Simulation summary

NbMo₂ReS₈ (P6̄m2)
functional: PBE+D3(BJ)
density of states within about 0.4 eV of the Fermi level: 0.395 states/eV per atom
spin polarisation near the Fermi level: 9.02 %
largest spin moment on one atom: 0.359 μB